Computed values

In₀.₆₂₅Ga₀.₃₇₅P/In₀.₇₅Ga₀.₂₅P heterojunction on a (001) InP substrate by HSE06 + SOC → conduction-band offset (second layer minus the first layer) -0.060 eV, valence-band offset (first layer minus the second layer) 0.063 eV, calculated bandgap of the first layer 1.334 eV, calculated bandgap of the second layer 1.337 eV
amorphous Hf0.5La0.5O1.5N0.17 on 4H-SiC by dielectric-dependent PBE0 (remark: a learned potential made the glass) → calculated insulator band gap 4.925 eV
In0.125Al0.875As/In0.5625Ga0.4375P on GaAs(110) by HSE06 + SOC → conduction-band offset (second layer minus the first layer) -0.003 eV, valence-band offset (first layer minus the second layer) 0.041 eV, calculated bandgap of the first layer 1.813 eV, calculated bandgap of the second layer 1.851 eV
LaH₂/diamond(111) by r²SCAN → specific interface energy γi 2.70 J m-2